We ran scalar-relativistic LDA on an isolated system of one neutral chlorine atom and one neutral nickel atom (lowest-energy electronic solution found, head-on encounter, energy as E$_{CM}$) (remark: not checked against measurements) and found that its distance of closest approach (at 1000 eV) is 0.4829 Å and its distance of closest approach (at 3000 eV) is 0.324 Å.